Simulation summary

According to transition-state theory with Eckart tunneling on r²SCAN-D4//ωB97X-D3(BJ), the gas-phase ligand-exchange reaction Rh(C₂H₅)₂Cl + Zn(C₂H₅)₂ → Rh(C₂H₅)₃ + Zn(C₂H₅)Cl (remark: not checked against measurements; overstated, as the saddle lies below the reactants) has a log10(k∞/cm³ molecule⁻¹ s⁻¹) at 100 °C of -9.6, a log10(k∞/cm³ molecule⁻¹ s⁻¹) at 200 °C of -9.9, a log10(k∞/cm³ molecule⁻¹ s⁻¹) at 300 °C of -10.9 and a log10(k∞/cm³ molecule⁻¹ s⁻¹) at 400 °C of -11.7. At the transition-state theory with Eckart tunneling on ωB97M-V//ωB97X-D3(BJ) level, the gas-phase proton-transfer reaction RuO(OH)F₃ + H₂O → RuO(OH)₂F₂ + HF (remark: this method missed its lab check on rates) shows a log10(k∞/cm³ molecule⁻¹ s⁻¹) at 100 °C of -16.1, a log10(k∞/cm³ molecule⁻¹ s⁻¹) at 200 °C of -15.7, a log10(k∞/cm³ molecule⁻¹ s⁻¹) at 300 °C of -15.4 and a log10(k∞/cm³ molecule⁻¹ s⁻¹) at 400 °C of -15.2. At the transition-state theory with Eckart tunneling on PBE0-D3(BJ)//ωB97X-D3(BJ) level, the gas-phase protolysis Rh(EtCp)(chd) + N2H4 → Rh(NH2NH)(chd) + EtCpH (EtCpH: 1-ethylcyclopentadiene, chd: 1,3-cyclohexadiene) (remark: the same calculation in ωB97M-V missed its lab check on rates) shows a log10(k∞/cm³ molecule⁻¹ s⁻¹) at 100 °C of -35.8, a log10(k∞/cm³ molecule⁻¹ s⁻¹) at 200 °C of -31.2, a log10(k∞/cm³ molecule⁻¹ s⁻¹) at 300 °C of -28.3 and a log10(k∞/cm³ molecule⁻¹ s⁻¹) at 400 °C of -26.2. According to transition-state theory with Eckart tunneling on ωB97M-V//ωB97X-D3(BJ), gas-phase ligand exchange between Co(TMEDA)Cl₂ and SiH(CH₃)₃ to give CoH(TMEDA)Cl and SiCl(CH₃)₃ (tmeda: tetramethylethylenediamine) (remark: not checked against measurements) has a log10(k∞/cm³ molecule⁻¹ s⁻¹) at 100 °C of -29.9, a log10(k∞/cm³ molecule⁻¹ s⁻¹) at 200 °C of -26.9, a log10(k∞/cm³ molecule⁻¹ s⁻¹) at 300 °C of -25.0 and a log10(k∞/cm³ molecule⁻¹ s⁻¹) at 400 °C of -23.6. According to transition-state theory with Eckart tunneling on CCSD(T)//ωB97X-D3(BJ), the oxidative addition reaction Rh(CH₂CHCH₂)(CO)₂ + HF → RhH(CH₂CHCH₂)F(CO)₂ in the gas phase (remark: the same calculation in ωB97M-V missed its lab check on rates; may be far slower at low pressure; its basis overbinds saddles with such heavy atoms, so the barrier is probably too low) has a log10(k∞/cm³ molecule⁻¹ s⁻¹) at 100 °C of -35.2, a log10(k∞/cm³ molecule⁻¹ s⁻¹) at 200 °C of -30.5, a log10(k∞/cm³ molecule⁻¹ s⁻¹) at 300 °C of -27.4 and a log10(k∞/cm³ molecule⁻¹ s⁻¹) at 400 °C of -25.2. According to transition-state theory with Eckart tunneling on PBE0-D3(BJ)//ωB97X-D3(BJ), the gas-phase proton-transfer reaction TiCl₃F + HF → TiCl₂F₂ + HCl (remark: the same calculation in ωB97M-V missed its lab check on rates) has a log10(k∞/cm³ molecule⁻¹ s⁻¹) at 100 °C of -16.9, a log10(k∞/cm³ molecule⁻¹ s⁻¹) at 200 °C of -16.1, a log10(k∞/cm³ molecule⁻¹ s⁻¹) at 300 °C of -15.6 and a log10(k∞/cm³ molecule⁻¹ s⁻¹) at 400 °C of -15.2. At the transition-state theory with Eckart tunneling on ωB97M-V//ωB97X-D3(BJ) level, the gas-phase abstraction Cu(N,N'-diisopropylacetamidinate) + NH₂ → Cu(CH₃CH(CH₂)NC(CH₃)NCH(CH₃)CH₃) + NH₃ (iPr-amd: N,N'-diisopropylacetamidinate) (remark: not checked against measurements; overstated, as the saddle lies below the reactants; the pair may be trapped as a complex) shows a log10(k∞/cm³ molecule⁻¹ s⁻¹) at 100 °C of -9.3, a log10(k∞/cm³ molecule⁻¹ s⁻¹) at 200 °C of -9.5, a log10(k∞/cm³ molecule⁻¹ s⁻¹) at 300 °C of -10.0 and a log10(k∞/cm³ molecule⁻¹ s⁻¹) at 400 °C of -10.4. According to transition-state theory with Eckart tunneling on PBE0-D3(BJ)//ωB97X-D3(BJ), the gas-phase abstraction Al(CH3CH(CH3)O)(CH3)2 + CF3 → Al(CH3CH(CH3)O)(CH2)(CH3) + CHF3 has a log10(k∞/cm³ molecule⁻¹ s⁻¹) at 100 °C of -17.8, a log10(k∞/cm³ molecule⁻¹ s⁻¹) at 200 °C of -17.4, a log10(k∞/cm³ molecule⁻¹ s⁻¹) at 300 °C of -17.0 and a log10(k∞/cm³ molecule⁻¹ s⁻¹) at 400 °C of -16.8. At the transition-state theory with Eckart tunneling on CCSD(T)//ωB97X-D3(BJ) level, the gas-phase abstraction SiCl(CH3)3 + CH3 → Si(CH3)3 + CH3Cl (remark: this method's rates of abstraction were about tenfold off measurements) shows a log10(k∞/cm³ molecule⁻¹ s⁻¹) at 100 °C of -36.2, a log10(k∞/cm³ molecule⁻¹ s⁻¹) at 200 °C of -31.2, a log10(k∞/cm³ molecule⁻¹ s⁻¹) at 300 °C of -27.9 and a log10(k∞/cm³ molecule⁻¹ s⁻¹) at 400 °C of -25.7. According to transition-state theory with Eckart tunneling on PW6B95-D3(BJ)//ωB97X-D3(BJ), the gas-phase abstraction by H from V(N(CH₃)₂)4, giving V(CH₃NCH₂)(N(CH₃)₂)3 + H₂ (remark: not checked against measurements) has a log10(k∞/cm³ molecule⁻¹ s⁻¹) at 100 °C of -10.4, a log10(k∞/cm³ molecule⁻¹ s⁻¹) at 200 °C of -10.3, a log10(k∞/cm³ molecule⁻¹ s⁻¹) at 300 °C of -10.2 and a log10(k∞/cm³ molecule⁻¹ s⁻¹) at 400 °C of -10.1.